Computed values

r²SCAN predicts that Pd2SnBi [No. 59] has a Pd 4d partial density of states at the Fermi level per eV per Pd atom of 0.31, a Sn 5s partial density of states at the Fermi level per eV per Sn atom of 0.095, a Sn 5p partial density of states at the Fermi level per eV per Sn atom of 0.48, a Bi 6s partial density of states at the Fermi level per eV per Bi atom of 0.056 and a Bi 6p partial density of states at the Fermi level per eV per Bi atom of 0.52.
r2SCAN+rVV10 predicts that CuPd5Te8 [F-43m] has a Cu 3d partial density of states at the Fermi level per eV per Cu atom of 0.21, a Pd 4d partial density of states at the Fermi level per eV per Pd atom of 0.43, a Te 5s partial density of states at the Fermi level per eV per Te atom of 0.052 and a Te 5p partial density of states at the Fermi level per eV per Te atom of 0.65.
r²SCAN predicts that VB [No. 141] has a V 3d partial density of states at the Fermi level per eV per V atom of 0.59 and a B 2p partial density of states at the Fermi level per eV per B atom of 0.039.
r²SCAN gives Ca2AgSi [Fm-3m] a Ca 3d partial density of states at the Fermi level per eV per Ca atom of 0.41, an Ag 4d partial density of states at the Fermi level per eV per Ag atom of 0.050 and a Si 3p partial density of states at the Fermi level per eV per Si atom of 0.74.
r²SCAN gives Sc3IrZn2 [No. 65] a Sc 3d partial density of states at the Fermi level per eV per Sc atom of 0.73, an Ir 5d partial density of states at the Fermi level per eV per Ir atom of 0.42 and a Zn 3d partial density of states at the Fermi level per eV per Zn atom of 0.015.
r²SCAN gives Ca2Rh3Al9 [No. 15] a Ca 3d partial density of states at the Fermi level per eV per Ca atom of 0.45, a Rh 4d partial density of states at the Fermi level per eV per Rh atom of 0.32 and an Al 3p partial density of states at the Fermi level per eV per Al atom of 0.30.
r2SCAN+rVV10 gives La4IrTe2S [No. 10] a La 5d partial density of states at the Fermi level per eV per La atom of 1.02, a La 4f partial density of states at the Fermi level per eV per La atom of 0.10, an Ir 5d partial density of states at the Fermi level per eV per Ir atom of 0.20, a Te 5s partial density of states at the Fermi level per eV per Te atom of 0.010, a Te 5p partial density of states at the Fermi level per eV per Te atom of 0.11 and a S 3p partial density of states at the Fermi level per eV per S atom of 0.059.
r²SCAN gives CaNi4P2 [No. 136] a Ca 3d partial density of states at the Fermi level per eV per Ca atom of 0.28, a Ni 3d partial density of states at the Fermi level per eV per Ni atom of 0.74 and a P 3p partial density of states at the Fermi level per eV per P atom of 0.44.
r²SCAN gives MgMn5Rh6 [Immm] a Mn 3d partial density of states at the Fermi level per eV per Mn atom of 0.43 and a Rh 4d partial density of states at the Fermi level per eV per Rh atom of 0.76.
r²SCAN gives Zr4IrC2 [No. 63] a Zr 4d partial density of states at the Fermi level per eV per Zr atom of 0.42, an Ir 5d partial density of states at the Fermi level per eV per Ir atom of 0.22 and a C 2p partial density of states at the Fermi level per eV per C atom of 0.081.
r²SCAN gives Y2Cu3Al [No. 69] an Y 4d partial density of states at the Fermi level per eV per Y atom of 0.97, a Cu 3d partial density of states at the Fermi level per eV per Cu atom of 0.12 and an Al 3p partial density of states at the Fermi level per eV per Al atom of 0.89.
r²SCAN predicts that La2Pt3CuZn4 [No. 115] has a La 5d partial density of states at the Fermi level per eV per La atom of 0.86, a La 4f partial density of states at the Fermi level per eV per La atom of 0.11, a Pt 5d partial density of states at the Fermi level per eV per Pt atom of 0.22, a Cu 3d partial density of states at the Fermi level per eV per Cu atom of 0.10 and a Zn 3d partial density of states at the Fermi level per eV per Zn atom of 0.010.
r2SCAN+rVV10 predicts that Sr6Ge2ON [No. 225] has a Sr 4d partial density of states at the Fermi level per eV per Sr atom of 0.33, a Ge 4s partial density of states at the Fermi level per eV per Ge atom of 0.005, a Ge 4p partial density of states at the Fermi level per eV per Ge atom of 1.56, an O 2p partial density of states at the Fermi level per eV per O atom of 0.017 and a N 2p partial density of states at the Fermi level per eV per N atom of 0.054.
r²SCAN gives Mg14InSn [No. 123] an In 5s partial density of states at the Fermi level per eV per In atom of 0.052, an In 5p partial density of states at the Fermi level per eV per In atom of 0.51, a Sn 5s partial density of states at the Fermi level per eV per Sn atom of 0.030 and a Sn 5p partial density of states at the Fermi level per eV per Sn atom of 0.48.
r²SCAN gives TiNb4Zn [No. 123] a Ti 3d partial density of states at the Fermi level per eV per Ti atom of 1.53, a Nb 4d partial density of states at the Fermi level per eV per Nb atom of 1.21 and a Zn 3d partial density of states at the Fermi level per eV per Zn atom of 0.026.
r²SCAN gives Sr2Rh4GeAs3 [No. 115] a Sr 4d partial density of states at the Fermi level per eV per Sr atom of 0.34, a Rh 4d partial density of states at the Fermi level per eV per Rh atom of 0.60, a Ge 4s partial density of states at the Fermi level per eV per Ge atom of 0.037, a Ge 4p partial density of states at the Fermi level per eV per Ge atom of 0.40, an As 4s partial density of states at the Fermi level per eV per As atom of 0.023 and an As 4p partial density of states at the Fermi level per eV per As atom of 0.34.